InGaPSb in Pmm2
functional: DFT-HSE06
formation energy: -0.24 eV/atom

Ca$_2$PdH$_4$ in I4/mmm
functional: DFT-HSE06
remark: doubtful: it includes the strain energy of another functional's geometry
formation energy: -0.63 eV/atom

TiAs$_2$O$_6$F$_2$ in P-3
functional: SevenNet-0+D3(BJ) (machine-learned potential)
formation energy: -1.89 eV/atom

WTa$_2$S$_5$Te in Cm
functional: r²SCAN+D3(BJ)
formation energy: -1.02 eV/atom

InGaAlSb$_3$ in Cmc2$_1$
functional: DFT-PBEsol
formation energy: -0.09 eV/atom

SrCuGe in I4$_1$md
functional: DFT-r2SCAN
formation energy: -0.45 eV/atom

Li$_2$Au$_2$TiS$_4$ in I-42m
functional: SG4
remark: doubtful: it includes the strain energy of another functional's geometry
formation energy: -0.80 eV/atom

Sc$_6$Cu$_4$AlIn in I4/mmm
functional: mBEEF
remark: doubtful: it includes the strain energy of another functional's geometry
formation energy: -0.39 eV/atom

RbTe in Pbam
functional: PET-OMAD-S (machine-learned potential)
formation energy: -0.81 eV/atom

Mg$_2$SnZn$_2$O$_5$ in R3m
functional: DFT (LDA)
formation energy: -2.04 eV/atom

HfPt$_6$Si$_4$ in P-6m2
functional: DFT-r2SCAN
formation energy: -0.77 eV/atom

Ba2CdAl2O6 in C2/m
functional: DFT-PBEsol
formation energy: -2.38 eV/atom

PbSiC in Cm
functional: DFT-HSE06
formation energy: 0.68 eV/atom

SrCo$_2$In$_2$ in I4/mmm
functional: SevenNet-0 (machine-learned potential)
formation energy: 0.09 eV/atom

ZrNi$_2$Si$_2$ in I4/mmm
functional: OFR2
remark: doubtful: it includes the strain energy of another functional's geometry
formation energy: -0.82 eV/atom

Cs$_3$Rb$_3$H$_3$BrCl$_2$ in Cm
functional: DFT (LDA)
remark: doubtful: it includes the strain energy of another functional's geometry
formation energy: -1.15 eV/atom

LiLa$_2$AuO$_2$Se$_2$ in P-4m2
functional: vdW-DF-C09
formation energy: -2.32 eV/atom

AgBiF$_4$ in I4$_1$/amd
functional: WC
remark: doubtful: it includes the strain energy of another functional's geometry
formation energy: -1.87 eV/atom

RbZnP in P-6m2
functional: MACE-MPA-0+D3(BJ) (machine-learned potential)
formation energy: -0.40 eV/atom

Be$_2$Zn$_4$Se$_2$Te$_3$S in Cm
functional: r²SCAN+SOC
remark: doubtful: it includes the strain energy of another functional's geometry
formation energy: -0.68 eV/atom

Na$_4$AgF$_4$Br in Cm
functional: PET-MAD-S 1.6 (machine-learned potential)
formation energy: -2.31 eV/atom

MoSTe in P-6m2
functional: DFT (LDA)
remark: doubtful: it includes the strain energy of another functional's geometry
formation energy: -0.58 eV/atom

MgYAlSi$_2$ in P3m1
functional: r²SCAN+SOC
formation energy: -0.44 eV/atom

La2Pd2PBiO2 in P4mm
functional: mBEEF
remark: doubtful: it includes the strain energy of another functional's geometry
formation energy: -2.02 eV/atom

Mo$_4$CoSi in I422
functional: LAK
remark: doubtful: it includes the strain energy of another functional's geometry
formation energy: -0.05 eV/atom

SrYNO in P4/mmm
functional: DFT-r2SCAN
formation energy: -2.36 eV/atom

Rh$_2$GaB$_2$ in I4/mmm
functional: DFT-HSE06
formation energy: -0.49 eV/atom

CrCoNi$_2$ in P4/mmm
functional: DFT (LDA)
remark: doubtful: it includes the strain energy of another functional's geometry
formation energy: 0.05 eV/atom

Sn3GeRuP4 in P1
functional: DFT-r2SCAN
formation energy: -0.18 eV/atom

CaZnN in P4$_2$/mmc
functional: DFT-r2SCAN
formation energy: -0.47 eV/atom

Cd$_2$Mg$_2$SeTe$_3$ in P3m1
functional: DFT-r2SCAN
formation energy: -0.88 eV/atom

C$_2$SbO$_3$ in C2/m
functional: DFT (LDA)
remark: doubtful: it includes the strain energy of another functional's geometry
formation energy: -1.01 eV/atom